Computed values

| crystal | symmetry | method | calculated band gap [eV] |
|---|---|---|---|
| BaSbBr | Pnma | DFT-PBE | 0.8 |
| Na2Ni2TeO6 | Pnma | r2SCAN+U | 2.9 |
| tetragonal TlAuS2 | No. 127 | HSEsol | 0.4 |
| orthorhombic Sr2FeInO5 | No. 46 | DFT-HSE06 | 2.2 |
| monoclinic PbB2S4 | No. 9 | DFT-PBE | 2.2 |
| monoclinic LiNbF6 | No. 12 | DFT-HSE06 | 7.5 |
| rhombohedral ZnHfN2 | No. 166 | DFT-HSE06 | 2.6 |
| monoclinic MgZn2Be2Se5 | No. 5 | DD-r2SCANH with spin-orbit coupling | 4.0 |
| monoclinic TlBiO2 | No. 15 | DFT-HSE06 | 2.2 |
| triclinic Ba2Ni5O10Br2 | No. 2 | r2SCAN+rVV10 | 0.7 |
| orthorhombic Fe2OCl4 | No. 36 | PBE+U | 1.9 |
| Cs3Au2N3 | P-3m1 | DFT-HSE06 | 2.7 |
| Th3O4S2 | P4/nmm | DFT-HSE06 | 2.2 |
| tetragonal Sr2MnPtO6 | No. 87 | DFT-PBE | 0.0 |
| Ba2SiSe4 | P21/m | DFT-HSE06 | 3.3 |
| orthorhombic MgMnS2 | No. 44 | r2SCAN+rVV10 | 1.9 |
| orthorhombic TaWN2 | No. 59 | DFT-r2SCAN | 0.0 |
| KY2CuS4 | Cmcm | DFT-HSE06 | 1.9 |
| HBr phase III | - | r2SCAN+rVV10 | 5.2 |
| FeBr3 | R-3 | DFT-PBE | 0.4 |
| tetragonal Cs2Sb | No. 87 | r2SCAN+rVV10 | 0.1 |
| GeIr2Se4 | C2/m | DFT-r2SCAN | 0.1 |
| monoclinic Na2LaBiTe4 | No. 5 | HSE06 with spin-orbit coupling | 0.6 |
| monoclinic CaLa2TiO6 | No. 14 | r2SCANh | 4.7 |